First-principles data

Within r²SCAN+rVV10, SrCaSn(100) [Pnma] on CuBSe2(103) [I-42d] is found to have a W_sep of 1.18 J/m², a shortest film–substrate distance of 2.52 Å and an interface dipole (ID) of -2.39 eV.
Within r²SCAN+rVV10, I4/mmm Li2CN2(101) on Pnma Ca2Si(100) is found to have a W_sep of 0.750 J/m², a shortest film–substrate distance of 2.37 Å and an interface dipole (ID) of -0.284 eV.
carbon(0001) [P63/mmc] on silicon nitride (10-10) [P63/m] was studied in r²SCAN+rVV10 (remark: this method failed a lab check: work of separation), where its W_sep equals 0.439 J/m².
strontium disulfide (100) [I4/mcm] on sodium sulfide (111) [Fm-3m] was studied in r²SCAN+rVV10, where its W_sep equals 0.400 J/m², its shortest film–substrate distance equals 2.65 Å and its interface dipole (ID) equals 1.35 eV.
F-43m ScPdSb(110) on Cmcm BaZnOS(110) was studied in r²SCAN+rVV10, where its W_sep equals 1.43 J/m², its shortest film–substrate distance equals 1.94 Å and its interface dipole (ID) equals 0.278 eV.
Bi(0001) on ZrO2(110) (polar orthorhombic hafnia structure) was studied in r²SCAN+rVV10 (remark: this method failed a lab check: a work of adhesion's change between two substrates), where its W_sep equals 0.530 J/m², its metal–substrate work of adhesion W_a (not exceeding 2σ_metal) equals 0.529 J/m² and its contact angle θ equals 45.6 degrees.
P63/mmc Mg(10-11) on Pm-3m FeRh(110), fit 2 was studied in r²SCAN+rVV10, where its W_sep equals 2.75 J/m², its shortest film–substrate distance equals 2.63 Å and its junction contact potential equals -1.05 eV.
Within r²SCAN+rVV10, ytterbium disilicide (11-20) [P6/mmm] on tristrontium silicate (101) [P4/ncc] (remark: this method failed a lab check: work of separation) is found to have a W_sep of 1.20 J/m².